{"formula": "Ti3NbMn", "sg": "C2/m", "xc": "DFT (r2SCAN)", "theoretical band-gap energy [eV]": 0.00}
{"formula": "Ba2InZrO6", "sg": "Fm-3m, cubic", "xc": "DFT (r2SCAN)", "average Bader volume per Ba atom [Å3]": 23.0, "average Bader volume per In atom [Å3]": 11.0, "average Bader volume per Zr atom [Å3]": 9.8, "average Bader volume per O atom [Å3]": 14.0}
{"formula": "ordered Mg0.75Hg0.25O", "sg": "Pmn21, orthorhombic", "xc": "r2SCAN shifted to the HSE06 gap", "refractive index in the long-wavelength limit": 1.90, "electronic contribution to the dielectric constant": 3.62, "RI at 589 nm": 1.99, "Δn(λ → ∞)": 0.041, "589 nm birefringence": 0.055, "direct optical absorption onset E_onset at 1 μm⁻¹ [eV]": 2.82}
{"formula": "Ca2GaSbP", "sg": "P21/m, monoclinic", "xc": "r2SCAN+rVV10", "average Bader volume per Ca atom [Å3]": 15.1, "average Bader volume per Ga atom [Å3]": 23.5, "average Bader volume per Sb atom [Å3]": 45.5, "average Bader volume per P atom [Å3]": 33.9}
{"formula": "NH4Zn(NH3)PO4", "sg": "P21/c, monoclinic", "xc": "r2SCAN+rVV10 shifted to the HSE06 gap", "refractive index in the long-wavelength limit": 1.58, "electronic contribution to the dielectric constant": 2.51, "RI at 589 nm": 1.59, "Δn(λ → ∞)": 0.010, "589 nm birefringence": 0.010, "constringence": 74}
{"formula": "BaPdAuBi2", "sg": "P21/m, monoclinic", "xc": "r2SCAN+rVV10", "volume-normalised absorption cross-section of a small spherical particle in water over 400–700 nm [μm²/μm³]": 20, "volume-normalised absorption cross-section of a small spherical particle in water over 700–1350 nm [μm²/μm³]": 8.4}
{"formula": "Heusler ErCu2In", "xc": "DFT (r2SCAN)", "remark": "metallic, and in good metals electrons carry most of the heat", "bulk/shear modulus ratio": 2.13, "speed of longitudinal sound waves [km s⁻¹]": 4.07, "speed of sound (transverse waves) [km s⁻¹]": 2.19, "average sound velocity [km s⁻¹]": 2.44, "Debye temperature (Θ_D) [K]": 280, "amorphous limit of the lattice thermal conductivity [W m-1 K-1]": 0.70}
{"formula": "TlScP2S6", "sg": "Fdd2, orthorhombic", "xc": "hybrid DFT (HSE06)", "theoretical minimum direct band gap [eV]": 3.31, "theoretical E_g^SOC [eV]": 3.26, "theoretical lowest direct energy gap with spin–orbit effects [eV]": 3.29}
{"formula": "Sr3Zn3Ga8", "sg": "Immm, orthorhombic", "xc": "DFT (r2SCAN)", "first-neighbor distance r(Ga–Ga) [angstrom]": 2.63, "Zn–Ga nearest-neighbor distance [angstrom]": 2.65, "Sr–Ga nearest-neighbor distance [angstrom]": 3.17}
{"formula": "Ba2CuZn7", "sg": "P-4m2", "xc": "DFT (r2SCAN)", "average Bader volume per Ba atom [Å3]": 26.8, "average Bader volume per Cu atom [Å3]": 18.9, "average Bader volume per Zn atom [Å3]": 20.5}
{"formula": "Y3NiGa10", "sg": "Pmmm", "xc": "DFT (r2SCAN)", "average Bader volume per Y atom [Å3]": 16.9, "average Bader volume per Ni atom [Å3]": 14.3, "average Bader volume per Ga atom [Å3]": 19.7}
{"formula": "LaRhGa3", "sg": "Cmcm, orthorhombic", "xc": "DFT (r2SCAN)", "CIE L*": 75, "a* (CIELAB colour)": 4, "b* coordinate in CIELAB colour space": 2, "chroma C*": 4}
{"formula": "Ca5MgAu6", "sg": "Immm", "xc": "DFT (r2SCAN)", "imaginary dielectric function ε_2 (interband only) at 0.5 eV": 75, "imaginary dielectric function ε_2 (interband only) at 0.75 eV": 36, "imaginary dielectric function ε_2 (interband only) at 1 eV": 17, "imaginary dielectric function ε_2 (interband only) at 1.25 eV": 9.7, "imaginary dielectric function ε_2 (interband only) at 1.5 eV": 7.2, "imaginary dielectric function ε_2 (interband only) at 2 eV": 6.4}
{"formula": "C12H12N6O4", "sg": "P-1, triclinic", "xc": "r2SCAN+rVV10", "effective electron mass at 8° to the a direction [m_0]": 1.1, "electron effective mass at 9° from the normal to the ac plane [m_0]": 1.9}
{"formula": "La8AsTe4S3", "sg": "R-3m, rhombohedral", "xc": "r2SCAN+rVV10", "density of states at the Fermi level with spin-orbit coupling [per eV per atom]": 0.37}
{"formula": "MgInGaS4", "sg": "Imma, orthorhombic", "xc": "DFT (r2SCAN)", "band gap pressure coefficient [meV/GPa]": 68.2, "theoretical volume deformation potential of the band gap a_V [eV]": -5.48, "theoretical volume deformation potential of the minimum direct band gap [eV]": -5.47, "bulk modulus B [GPa]": 80.4}